Calculated properties

r2SCAN+rVV10 run on vacancy-ordered double perovskite Rb₂PtI₆ finished: average electron effective mass = 0.34 m_e
DFT (r2SCAN) run on Rb(HF)(H₂PO₄) (Pna2₁, #33) finished: average electron effective mass = 0.53 m_e
DFT (r2SCAN) run on tetragonal spinel LiZnNbO4 (P4322) finished: average electron effective mass = 1.10 m_e
r2SCAN+rVV10 run on FrK₂I₃ (P3̄m1, #164) finished: average electron effective mass = 0.36 m_e
DFT (r2SCAN) run on Li₄CuAl₃O₈ (R3̄m, #166) finished: average electron effective mass = 2.90 m_e
r2SCAN+rVV10 run on FrSnBr₃ (Pm3̄m, #221) finished: average electron effective mass = 0.26 m_e
r2SCAN+rVV10 run on C₈H₁₆CuN₈Pt (P1̄, #2) finished: average electron effective mass = 27.00 m_e
r2SCAN+rVV10 run on C₁₀H₂₁Br₂N₃ (P2₁, #4) finished: average electron effective mass = 5.20 m_e
DFT (r2SCAN) run on Ag₆OF₄ (Cc, #9) finished: average electron effective mass = 0.73 m_e
DFT (r2SCAN) run on K4AcPu3O12 (I4/mmm) finished: average electron effective mass = 6.90 m_e
r2SCAN+rVV10 run on Tl2GeS3 (P-1) finished: average electron effective mass = 0.51 m_e
DFT (r2SCAN) run on MgCdZn₂O₄ (I4̄2m, #121) finished: average electron effective mass = 0.24 m_e
r2SCAN+U+rVV10 run on NiMn2O8 (P-3) finished: average electron effective mass = 2.00 m_e
r2SCAN+rVV10 run on Cs₂Au₂P₂S₆ (C2/m, #12) finished: average electron effective mass = 0.39 m_e
DFT (r2SCAN) run on Eu2CuO4 (I4/mmm) finished: average electron effective mass = 0.90 m_e
r2SCAN+rVV10 run on C₁₁H₁₇NO₄ (Cc, #9) finished: average electron effective mass = 13.00 m_e